DFT results

Ni2 Si1 in Pnma, orthorhombic, vanadium-for-Ni substitution, lowest-energy inequivalent site, rich limits bounded by the elemental phases or spontaneous vacancy formation, competing compounds not considered; DFT (r2SCAN) (remark: not checked against measurements); solution energy of V under Ni-rich conditions, relative to bulk V: 0.51 eV; solution energy of V under Si-rich conditions, relative to bulk V: -0.28 eV
Ag interstitial in a-Zr₂Al₂O₇, charge state q = +2, electron chemical potential at midgap, average over the cells' most stable sites; HSE06 on r2SCAN geometries (remark: not checked against measurements; a learned potential made the glass); incorporation energy relative to an isolated Ag atom: 0.84 eV